Simulation summary

Na2TeO3 [No. 14]
functional: rev-vdW-DF2
formation energy: -1.60 eV/atom
observed: formation enthalpy = -1003 kJ/mol

La4BiO4(SO4)(OH)S2 [No. 7]
functional: DFT-r2SCAN
formation energy: -2.60 eV/atom